DFT results

## Sr-La-Pt compound SrLaPt2 (P4/mmm, no. 123)
DFT (r2SCAN) results
electric field gradient asymmetry η at the platinum nucleus: 0.00

## hafnium zirconium gold antimonide Hf3Zr3AuSb2 (P-62m, no. 189)
DFT (r2SCAN) results
electric field gradient asymmetry η at the hafnium nucleus: 0.20

## yttrium nickel gold oxide YNi4Au3O12 (Im-3, no. 204)
r²SCAN+U results
electric field gradient asymmetry η at the gold nucleus: 0.26
magnitude of the Au quadrupole coupling constant: 159 MHz
highest-frequency Au NQR line: 80.6 MHz

## Ta-Ir-Zn compound TaIrZn (Cmcm, no. 63)
DFT (r2SCAN) results
electric field gradient asymmetry η at the tantalum nucleus: 0.00
EFG tensor eigenvalue Vzz for Ir: 9.89 ×10²¹ V/m²
electric field gradient asymmetry η at the iridium nucleus: 0.69

## Ba-Ca-Ir compound BaCa3Ir (Pm-3m, no. 221), Ir-193 Moessbauer spectrometry
DFT (r2SCAN) results
electric field gradient asymmetry η at the iridium nucleus: 0.00

## lutetium platinum silicide LuPtSi (Pnma, no. 62)
DFT (r2SCAN) results
electric field gradient asymmetry η at the lutetium nucleus: 0.16
EFG tensor eigenvalue Vzz for Pt: 16.7 ×10²¹ V/m²
electric field gradient asymmetry η at the platinum nucleus: 0.07

## Pu-Rh-Au compound PuRh2Au (P4/mmm, no. 123)
DFT (r2SCAN) results
electric field gradient asymmetry η at the rhodium nucleus: 0.48
EFG tensor eigenvalue Vzz for Au: -17.0 ×10²¹ V/m²
electric field gradient asymmetry η at the gold nucleus: 0.00
magnitude of the Au quadrupole coupling constant: 225 MHz
highest-frequency Au NQR line: 112 MHz

## TlHgSbTe3 (Cmc2_1, no. 36)
r²SCAN+rVV10 results
electric field gradient asymmetry η at the thallium nucleus: 0.04
EFG tensor eigenvalue Vzz for Hg: -11.2 ×10²¹ V/m²
electric field gradient asymmetry η at the mercury nucleus: 0.86
magnitude of the Hg quadrupole coupling constant: 104 MHz
highest-frequency Hg NQR line: 58.3 MHz

## Nb-Ni-Ru-Ir compound NbNiRuIr (Pmmm, no. 47)
DFT (r2SCAN) results
electric field gradient asymmetry η at the ruthenium nucleus: 0.40

## Fe2Pt8Ag (C2/m)
DFT (r2SCAN) results
electric field gradient asymmetry η at the silver nucleus: 0.18

## manganese aluminum iridium oxide MnAlIrO6 (P-31c, no. 163)
r²SCAN+U results
electric field gradient asymmetry η at the iridium nucleus: 0.00
magnitude of the Ir quadrupole coupling constant: 292 MHz
highest-frequency Ir NQR line: 146 MHz

## HfTiIr (Imma)
DFT (r2SCAN) results
electric field gradient asymmetry η at the hafnium nucleus: 0.02

## Ta-Fe-Co-Pt compound TaFeCoPt (Pmmm, no. 47)
DFT (r2SCAN) results
electric field gradient asymmetry η at the cobalt nucleus: 0.56
EFG tensor eigenvalue Vzz for Pt: -1.82 ×10²¹ V/m²
electric field gradient asymmetry η at the platinum nucleus: 0.05

## Pt-Ag-Zn compound Pt3AgZn4 (Pmmm, no. 47)
DFT (r2SCAN) results
electric field gradient asymmetry η at the silver nucleus: 0.27

## PbHg2S2I2 (P4/mbm, no. 127)
r²SCAN+rVV10 results
electric field gradient asymmetry η at the lead nucleus: 0.00
EFG tensor eigenvalue Vzz for Hg: -56.9 ×10²¹ V/m²
electric field gradient asymmetry η at the mercury nucleus: 0.05
magnitude of the Hg quadrupole coupling constant: 532 MHz
highest-frequency Hg NQR line: 266 MHz

## Mg-Au-Al compound MgAuAl (P-62m, no. 189)
DFT (r2SCAN) results
electric field gradient asymmetry η at the magnesium nucleus: 0.20